Simulation summary

monoclinic ZrO2 (P21/c), Nb on Zr's site next to a vacancy of O, charge -1, spin 1, on the O site with 4 Zr at a mean 2.21 Å, about C1 symmetry, nucleus: O with 3 Zr at 2.14 to 2.23 Å and 1 Nb at 2.25 Å, 2.25 Å from the atom with the most spin by r²SCAN on HSE06 geometries -> quadrupole coupling eQVzz/h of ¹⁷O -1.15 MHz, net spin on the atom (in its Voronoi cell) 0.061 electrons
cubic yttrium sesquioxide, Zn atom occupying an Y lattice site, charge 0, spin 1/2, on the Y site with 6 O at a mean 2.28 Å, about C1 symmetry, nucleus: O with 4 Y at 2.26 to 2.37 Å, 2.79 Å from the atom with the most spin by DD-PBE0 on HSE06 geometries (remark: a lower, rearranged state exists; the sign means little, as η is near 1) -> quadrupole coupling eQVzz/h of ¹⁷O 1.07 MHz
α-aluminum(III) oxide, interstitial Ni atom, charge +3, spin 1/2, about Ci symmetry, nucleus: O with 1 Ni at 1.85 Å and 4 Al at 1.92 to 2.20 Å, 1.85 Å from the atom with the most spin, mean of 2 alike by r²SCAN on HSE06 geometries -> quadrupole coupling eQVzz/h of ¹⁷O -4.82 MHz, net spin on the atom (in its Voronoi cell) -0.007 electrons
rutile titanium(IV) oxide, Tc atom occupying a Ti lattice site, charge 0, spin 3/2, about D2h symmetry, nucleus: O with 2 Ti at 1.94 to 1.96 Å and 1 Tc at 1.99 Å, 1.99 Å from the atom with the most spin, mean of 4 alike by r²SCAN on HSE06 geometries (remark: the sign means little, as η is near 1) -> quadrupole coupling eQVzz/h of ¹⁷O -2.55 MHz
monoclinic hafnium(IV) oxide (P2<sub>1</sub>/c, #14), Br atom occupying an O lattice site, charge +2, spin 1/2, on the O site with 3 Hf at a mean 2.08 Å, about C1 symmetry, nucleus: O with 3 Hf at 2.12 to 2.30 Å and 1 Br at 2.34 Å, with the most spin by r²SCAN on HSE06 geometries (remark: this charge is never the stable one) -> quadrupole coupling eQVzz/h of ¹⁷O -7.93 MHz, net spin on the atom (in its Voronoi cell) 0.513 electrons
zircon-type hafnium(IV) silicate, H–Ti defect pair (H<sub>i</sub>–Ti<sub>Hf</sub>), charge 0, spin 1/2, about C1 symmetry, nucleus: O with 1 Si at 1.62 Å, 1 Hf at 2.11 Å and 1 Ti at 2.17 Å, 2.17 Å from the atom with the most spin by HSE06 hybrid DFT (remark: the sign means little, as η is near 1) -> quadrupole coupling eQVzz/h of ¹⁷O -2.97 MHz, field-gradient asymmetry η 0.92
c-diindium trioxide, Ti–C defect pair (Ti<sub>In</sub>–C<sub>O</sub>), charge +2, spin 1/2, on the In site with 6 O at a mean 2.19 Å, about C1 symmetry, nucleus: O with 4 In at 2.11 to 2.25 Å, 3.45 Å from the atom with the most spin by r²SCAN on HSE06 geometries -> quadrupole coupling eQVzz/h of ¹⁷O 1.72 MHz, net spin on the atom (in its Voronoi cell) 0.025 electrons
zircon (ZrSiO<sub>4</sub>), vacancy–P defect pair (V<sub>Si</sub>–P<sub>Si</sub>), charge 0, spin 1/2, about Cs symmetry, nucleus: O with 1 O at 1.30 Å and 2 Zr at 2.15 to 2.85 Å, with the most spin, mean of 2 alike by r²SCAN on HSE06 geometries -> quadrupole coupling eQVzz/h of ¹⁷O -13.7 MHz, net spin on the atom (in its Voronoi cell) 0.495 electrons
B1 magnesium monoxide, H–Ti defect pair (H<sub>i</sub>–Ti<sub>Mg</sub>), charge -1, spin 1, about C3v symmetry, nucleus: O with 6 Mg at 2.09 to 2.12 Å, 3.61 Å from the atom with the most spin, mean of 3 alike by r²SCAN on HSE06 geometries -> quadrupole coupling eQVzz/h of ¹⁷O 0.12 MHz, net spin on the atom (in its Voronoi cell) 0.003 electrons
alpha-quartz germanium(IV) oxide, Y–Y defect pair (Y<sub>Ge</sub>–Y<sub>Ge</sub>), charge -1, spin 1/2, about C1 symmetry, nucleus: O with 2 Ge at 1.77 to 1.93 Å and 1 Y at 2.37 Å, part of the defect, 2.42 Å from the atom with the most spin by PBEsol on HSE06 geometries (remark: this charge is never the stable one; the sign means little, as η is near 1) -> quadrupole coupling eQVzz/h of ¹⁷O -5.43 MHz
ordered Hf<sub>0.5</sub>Zr<sub>0.5</sub>O<sub>2</sub> (Pc, #7), Ti–C defect pair (Ti<sub>Hf</sub>–C<sub>O</sub>), polar orthorhombic phase, Hf and Zr in alternate (001) planes, charge +1, spin 1/2, on the O site with 2 Hf and 1 Zr at a mean 2.11 Å, about C1 symmetry, nucleus: O with 2 Zr at 2.00 to 2.08 Å and 1 Ti at 2.33 Å, 2.64 Å from the atom with the most spin by r²SCAN on HSE06 geometries (remark: this charge is never the stable one; the sign means little, as η is near 1) -> quadrupole coupling eQVzz/h of ¹⁷O -1.48 MHz
hexagonal lanthanum sesquioxide (P-3m1, #164), O–Zr defect pair (O<sub>i</sub>–Zr<sub>La</sub>), charge +2, spin 1/2, about C1 symmetry, nucleus: O with 1 Zr at 2.10 Å, 1 O at 2.41 Å and 3 La at 2.52 to 2.57 Å, 2.41 Å from the atom with the most spin by r²SCAN on HSE06 geometries -> quadrupole coupling eQVzz/h of ¹⁷O -1.57 MHz, net spin on the atom (in its Voronoi cell) 0.146 electrons
alpha-quartz silicon(IV) oxide (P3<sub>2</sub>21, #154), Li–Al defect pair (Li<sub>i</sub>–Al<sub>Si</sub>), charge -1, spin 1/2, about C1 symmetry, nucleus: O with 2 Si at 1.60 to 1.63 Å, 3.34 Å from the atom with the most spin by r²SCAN on HSE06 geometries (remark: this charge is never the stable one) -> quadrupole coupling eQVzz/h of ¹⁷O -5.64 MHz, net spin on the atom (in its Voronoi cell) 0.064 electrons
zinc blende indium monophosphide, S–O defect pair (S<sub>P</sub>–O<sub>P</sub>), charge +1, spin 1/2, about Cs symmetry, nucleus: O with 4 In at 2.30 to 2.31 Å, part of the defect, 2.31 Å from the atom with the most spin by r²SCAN on HSE06 geometries (remark: this charge is never the stable one) -> quadrupole coupling eQVzz/h of ¹⁷O -0.20 MHz, net spin on the atom (in its Voronoi cell) 0.097 electrons
rutile SnO2 (P42/mnm), Ir on Sn's site, charge +2, spin 1/2, about D2h symmetry, nucleus: O with 3 Sn at 2.05 to 2.08 Å, 3.8 Å from the atom with the most spin, mean of 4 alike by r²SCAN on HSE06 geometries -> quadrupole coupling eQVzz/h of ¹⁷O 6.43 MHz, net spin on the atom (in its Voronoi cell) 0.008 electrons